{"formula": "gallium nitride", "case": "Fe–N defect pair (Fe_Ga–N_i), net spin moment: 3 μB for charge +1, 4 μB for charge 0, metastable defect configuration for charge +1", "xc": "HISS", "remark": "may be a broken-symmetry spin state", "generalised configuration coordinate offset ΔQ between the +1 and 0 charge states [amu^½ Å]": 1.53, "largest single-atom relaxation between charge states +1 and 0 [Å]": 0.09}
{"formula": "an S vacancy near the interface of amorphous HfO2 on monolayer MoS2", "case": "1.5 Å into the monolayer MoS2 from interface 2, at a site bonded to 3 Mo", "xc": "HSE06+D3(BJ)", "remark": "one site in one model; this method missed its lab check", "mass-weighted structural difference between the equilibrium geometries in charge states +1 and 0 [amu^½ Å]": 1.8}
{"formula": "interstitial hydrogen near the SiO2/Si(111) heterointerface", "case": "amorphous SiO2 layer, 5.2 Å away from interface 1, bonded to 1 hydrogen atom(s) when the charge is +1 and 1 when it is -1", "xc": "HSE06", "remark": "one site in one model; its rebonding leaves an atom further out short of a bond; the defect moves or rebonds away from this site; this method missed its lab check", "mass-weighted structural difference between the equilibrium geometries in charge states +1 and 0 [amu^½ Å]": 2.2}
{"formula": "4H-silicon carbide", "case": "Mg–C defect pair (Mg_Si–C_i), k configuration on the Si sublattice, M(q = -1) = 1 μ_B, M(q = -2) = 0 μ_B", "xc": "DD-r²SCAN", "generalised configuration coordinate offset ΔQ between the -1 and -2 charge states [amu^½ Å]": 0.86, "largest single-atom relaxation between charge states -1 and -2 [Å]": 0.08}
{"formula": "cubic Y2O3", "sg": "Ia-3", "case": "Ti on Y's site, on the Y site with 6 O neighbours at a mean 2.28 Å, net spin 1 μB at charge 0 and 2 μB at charge -1", "xc": "r²SCAN", "generalised configuration coordinate offset ΔQ between the 0 and -1 charge states [amu^½ Å]": 1.51, "largest single-atom relaxation between charge states 0 and -1 [Å]": 0.15}
{"formula": "interstitial H near the interface of SiO2 on relaxed Si0.5Ge0.5(001)", "case": "Si0.5Ge0.5 side of interface 1, 0.3 Å in, coordinated by 2 Si when charged +1 and by 1 Si when charged -1", "xc": "HSE06", "remark": "one site in one model; this method missed its lab check; includes rebonding", "mass-weighted structural difference between the equilibrium geometries in charge states +1 and -1 [amu^½ Å]": 7.5}
{"formula": "hafnia", "sg": "#29", "case": "substitutional N impurity at the O site (NO), O sublattice position coordinated by 3 Hf atoms, mean separation 2.10 Å, total spin magnetization 1 μB (charge state 0), 0 μB (charge state -1), metastable state of the -1 defect", "xc": "HISS", "generalised configuration coordinate offset ΔQ between the 0 and -1 charge states [amu^½ Å]": 3.05, "largest single-atom relaxation between charge states 0 and -1 [Å]": 0.13}
{"formula": "cubic boron arsenide", "case": "substitutional Bi impurity at the B site (BiB), M_tot = 1 μ_B at q = +1, M_tot = 0 μ_B at q = 0", "xc": "DD-r²SCAN", "generalised configuration coordinate offset ΔQ between the +1 and 0 charge states [amu^½ Å]": 5.01, "largest single-atom relaxation between charge states +1 and 0 [Å]": 0.36}
{"formula": "bixbyite In2O3", "sg": "Ia-3", "case": "N on O's site next to a vacancy of In, on the In site with 6 O neighbours at a mean 2.19 Å, net spin 1 μB at charge +1 and 2 μB at charge 0, in a metastable form at charge +1", "xc": "HISS", "remark": "one charge is never the lowest (negative U)", "generalised configuration coordinate offset ΔQ between the +1 and 0 charge states [amu^½ Å]": 4.34, "largest single-atom relaxation between charge states +1 and 0 [Å]": 0.58}
{"formula": "monoclinic ZrO2", "sg": "P21/c", "case": "Tc on Zr's site, net spin 2 μB at charge +1 and 3 μB at charge 0", "xc": "r²SCAN", "generalised configuration coordinate offset ΔQ between the +1 and 0 charge states [amu^½ Å]": 3.33, "largest single-atom relaxation between charge states +1 and 0 [Å]": 0.37}
{"formula": "antiferrodistortive STO", "case": "substitutional Rh impurity at the Ti site (RhTi), M_tot = 1 μ_B at q = 0, M_tot = 0 μ_B at q = -1", "xc": "r²SCAN", "remark": "depends on the cell's size; may include a distortion of the host itself", "generalised configuration coordinate offset ΔQ between the 0 and -1 charge states [amu^½ Å]": 1.48, "largest single-atom relaxation between charge states 0 and -1 [Å]": 0.06}
{"formula": "β-gallium(III) oxide", "case": "substitutional Os impurity at the Ga site (OsGa), Ga site with 6 O ligands, mean bond length 2.00 Å, net spin moment 2 μB when the charge is +1 and 1 μB when it is 0", "xc": "r²SCAN", "generalised configuration coordinate offset ΔQ between the +1 and 0 charge states [amu^½ Å]": 1.25, "largest single-atom relaxation between charge states +1 and 0 [Å]": 0.09}